Q: What does HSE06 give for cubic MgNiCuZn (F-43m) (at 5 GPa)?
A: The near-Fermi-level density of states (DOS, window half-width ≈ 0.2 eV) is 0.307 states/eV per atom and the mean Fermi velocity ⟨vF⟩ is 10.65 10⁵ m/s.

Q: What does AM05 give for tetragonal HfV3P2 (I4mm)?
A: The near-Fermi-level density of states (DOS, window half-width ≈ 0.2 eV) is 0.803 states/eV per atom.

Q: What does HSE06 give for monoclinic Mg2La2Au2Si3Ge (C2)?
A: The near-Fermi-level density of states (DOS, window half-width ≈ 0.2 eV) is 0.295 states/eV per atom.

Task: estimate the rev-vdW-DF2 result for Y5RuAl4 (P4/mmm) (on the lattice of Sc5RuAl4).
Answer: near-Fermi-level density of states (DOS, window half-width ≈ 0.2 eV) 0.285 states/eV per atom

Q: What does r2SCAN give for tetragonal Pd2AgSn (P4/mmm) (on the lattice of Au2AgSn)?
A: The near-Fermi-level density of states (DOS, window half-width ≈ 0.2 eV) is 0.378 states/eV per atom.

Q: What does HSE06 give for Sr3InO (Pm-3m) (on the lattice of Ba3InO)?
A: The near-Fermi-level density of states (DOS, window half-width ≈ 0.2 eV) is 0.641 states/eV per atom.

Task: estimate the HSE06 result for monoclinic Hf2Pt2ZnHg (C2/m) (-0.8% biaxial strain in the (001) plane).
Answer: near-Fermi-level density of states (DOS, window half-width ≈ 0.2 eV) 0.248 states/eV per atom, elastic strain energy 2.010 meV per atom and mean in-plane stress (negative in compression) -2.182 GPa

Q: What does OFR2 give for cubic Pt3Pb (Pm-3m) (on the lattice of Pt3Al)?
A: The near-Fermi-level density of states (DOS, window half-width ≈ 0.2 eV) is 0.251 states/eV per atom and the mean Fermi velocity ⟨vF⟩ is 3.608 10⁵ m/s.

Q: What does r2SCAN give for orthorhombic NbPd2 (Immm)?
A: The near-Fermi-level density of states (DOS, window half-width ≈ 0.2 eV) is 0.596 states/eV per atom, the mean Fermi velocity ⟨vF⟩ is 5.673 10⁵ m/s, the Voigt–Reuss–Hill shear modulus is 80.52 GPa, the Hill Young's modulus EH is 214.5 GPa, the Poisson's ratio (Voigt–Reuss–Hill average) is 0.332 and the speed of sound (longitudinal, polycrystalline) is 5.433 km/s.

Q: What does HSE06 give for Ti4GaSn (P-6m2) (-1.5% biaxial strain in the (11-20) plane)?
A: The near-Fermi-level density of states (DOS, window half-width ≈ 0.2 eV) is 0.581 states/eV per atom, the elastic strain energy is 6.324 meV per atom and the mean in-plane stress (negative in compression) is -4.096 GPa.

Q: What does PBEsol+SOC give for tetragonal CaAg2InS4 (I-42m)?
A: The near-Fermi-level density of states (DOS, window half-width ≈ 0.2 eV) is 0.166 states/eV per atom.

Task: estimate the HISS result for tetragonal NbAg4 (I4/m).
Answer: near-Fermi-level density of states (DOS, window half-width ≈ 0.2 eV) 0.611 states/eV per atom

Q: What does HSE06+D3(BJ) give for trigonal ReMoS3Te (P3m1)?
A: The near-Fermi-level density of states (DOS, window half-width ≈ 0.2 eV) is 0.273 states/eV per atom.

Q: What does LDA (VWN) give for Ti5WZn2 (I4/mmm)?
A: The near-Fermi-level density of states (DOS, window half-width ≈ 0.2 eV) is 1.400 states/eV per atom.

Q: What does r2SCAN give for rhombohedral Ba2Mg3In (R-3m)?
A: The near-Fermi-level density of states (DOS, window half-width ≈ 0.2 eV) is 0.806 states/eV per atom.

Q: What does HSE06 give for Hf2TaNbC4 (P2/m)?
A: The near-Fermi-level density of states (DOS, window half-width ≈ 0.2 eV) is 0.261 states/eV per atom.

Q: What does BEEF-vdW give for rhombohedral La2Ru3Co (R-3m)?
A: The near-Fermi-level density of states (DOS, window half-width ≈ 0.2 eV) is 1.114 states/eV per atom, the spin polarisation in the vicinity of the Fermi level is -35.34 % and the highest spin moment of any atom is 1.124 μ_B.

Task: estimate the WC result for tetragonal Pt2AuZn3 (P4/mmm).
Answer: near-Fermi-level density of states (DOS, window half-width ≈ 0.2 eV) 0.264 states/eV per atom

Task: estimate the HSE06 result for rhombohedral BaAuNiGa (R3m).
Answer: near-Fermi-level density of states (DOS, window half-width ≈ 0.2 eV) 0.566 states/eV per atom and mean Fermi velocity ⟨vF⟩ 5.018 10⁵ m/s

Q: What does PBEsol give for hexagonal WH (P63/mmc) (-3% biaxial strain in the (0001) plane)?
A: The near-Fermi-level density of states (DOS, window half-width ≈ 0.2 eV) is 0.359 states/eV per atom, the mean Fermi velocity ⟨vF⟩ is 4.966 10⁵ m/s, the elastic strain energy is 31.35 meV per atom and the mean in-plane stress (negative in compression) is -19.95 GPa.

Task: estimate the PBEsol result for V6RhSi (Pm-3).
Answer: near-Fermi-level density of states (DOS, window half-width ≈ 0.2 eV) 1.231 states/eV per atom, Voigt–Reuss–Hill shear modulus 105.4 GPa, Hill Young's modulus EH 272.8 GPa, elastic constant C11 383.6 GPa, elastic constant C12 140.6 GPa and elastic constant C44 95.79 GPa

Q: What does vdW-DF-cx give for tetragonal LuTi2Ga4 (I4/mmm) (+2.4% uniaxial strain along [001])?
A: The near-Fermi-level density of states (DOS, window half-width ≈ 0.2 eV) is 0.848 states/eV per atom.

Task: estimate the LDA (VWN) result for tetragonal CoIn2 (P4/mmm).
Answer: near-Fermi-level density of states (DOS, window half-width ≈ 0.2 eV) 0.689 states/eV per atom and mean Fermi velocity ⟨vF⟩ 4.713 10⁵ m/s

Q: What does r2SCAN+SOC give for orthorhombic SrCuO2 (at 5 GPa)?
A: The near-Fermi-level density of states (DOS, window half-width ≈ 0.2 eV) is 0.166 states/eV per atom.